First-principles data

When unstrained TiO2 (anatase, I41/amd) is measured, the hole mass is 0.8 m_e. At the GFN1-xTB (tight binding) level, rutile TiO2 (P42/mnm, No. 136) (-3% biaxial (001) strain at constant perpendicular cell length) shows a directionally averaged hole effective mass (harmonic mean) of 0.785 m0, a total energy per atom referenced to zero strain of 18.04 meV per atom and a mean biaxial stress (tension positive) of -11.36 GPa.
At the PBE level, orthorhombic ZnGeN2 (biaxially strained by -2.4% in the (010) plane) shows a directionally averaged hole effective mass (harmonic mean) of 0.491 m0, a total energy per atom referenced to zero strain of 14.38 meV per atom and a mean biaxial stress (tension positive) of -8.137 GPa.
At the PBE level, Lu2CdSe4 (Fd-3m) (+1.5% biaxial strain in the (110) plane, other dimensions held) shows a directionally averaged hole effective mass (harmonic mean) of 0.279 m0, a total energy per atom referenced to zero strain of 4.923 meV per atom and a mean biaxial stress (tension positive) of 1.723 GPa.
At the PBEsol level, Sn3PO4F3 (R3, No. 146) (remark: doubtful) shows a directionally averaged hole effective mass (harmonic mean) of 4.360 m0.
According to LAK, BaSrZr2O6 (barium strontium zirconium oxide) (Pmm2, No. 25) (biaxially strained by -0.75% in the (001) plane) (remark: doubtful) has a directionally averaged hole effective mass (harmonic mean) of 1.340 m0.
At the LDA level, SnSiO4 (P-421m) shows a directionally averaged hole effective mass (harmonic mean) of 1.493 m0.
According to LDA, Sb2CO5 (Imm2, No. 44) has a directionally averaged hole effective mass (harmonic mean) of 1.303 m0.
At the optB88-vdW level, Ca2HfSnO6 (calcium hafnium tin oxide) (Fm-3m, No. 225) (pressure: 4.5 GPa) shows a directionally averaged hole effective mass (harmonic mean) of 1.201 m0.